DFT results

When a ThN(110)/CuAlS$_{2}$(110) stack is calculated with r2SCAN+rVV10 (remark: this method failed a lab check: work of separation), the work of separation is 2.37 J/m².
When TiAl(101) on TaB(101) (CrB structure) is calculated with r2SCAN+rVV10, the work of separation is 4.26 J/m², the work of adhesion (at most twice the metal's surface energy) is 4.09 J/m², the contact angle is 0 degrees and the spacing is 1.70 Å.
We ran r2SCAN+rVV10 on Pnma ScAlO3(100) on P4/nmm Ba2OTe(001) and found that its work of separation is 0.58 J/m², its shortest distance across is 2.86 Å and its interface dipole is 0.45 eV.
When a MgSe(100)/HgF$_{2}$(100) stack is calculated with r2SCAN+rVV10, the work of separation is 2.24 J/m², the shortest distance across is 1.84 Å and the interface dipole is -2.87 eV.
When a HfTe$_{3}$(001)/XeF$_{4}$(10$\bar{2}$) stack is calculated with r2SCAN+rVV10 (remark: this method failed a lab check: work of separation), the work of separation is 0.21 J/m².
We ran r2SCAN+rVV10 on Pnma Ni3B(011) on Pca21 ZrO2(100) (remark: this method failed a lab check: work of separation) and found that its work of separation is 1.59 J/m².
When the interface between Mg(0001) and W$_{2}$C(111) (ζ-Fe2N structure) is calculated with r2SCAN+rVV10, the work of separation is 2.38 J/m², the work of adhesion (at most twice the metal's surface energy) is 1.33 J/m², the contact angle is 0 degrees and the spacing is 1.75 Å.
We ran r2SCAN+rVV10 on an YScO$_{3}$(100)/Si(110) stack and found that its work of separation is 1.53 J/m², its shortest distance across is 1.73 Å and its interface dipole is -2.77 eV.